Computed values

Q: What does ωB97X-D3(BJ) give for gaseous TeCl(NHtBu) (name: (tert-butylamido)chlorotellurium)?
A: The Te-Cl distance is 2.362 Å, the Te-N distance is 1.954 Å and the Cl-Te-N angle is 103 degrees.